Crystal  System  Method  Remark  Base-10 logarithm of the reverse rate constant (s⁻¹) including zero-point energy at 125 °C  Base-10 logarithm of the reverse rate constant (s⁻¹) including zero-point energy at 400 °C
Si₀.₅Ge₀.₅(001)/SiO₂ interface with Si₀.₅Ge₀.₅ pseudomorphically strained to Si  Si dangling bond (backed by two Si and one Ge, a centre of the Pb family) near the interface, 0.9 Å into the Si0.5Ge0.5 from interface 1, total charge 0, reaction: Si• + NH3 → Si-NH2 + H  HISS + transition-state theory with a kT/h prefactor  one path at one site in one model; the bonds that change differ from those named; the released atom ends up bonded, not free; may include a change elsewhere in the stack; the products have a lower arrangement; not checked against measurements  3.9  7.8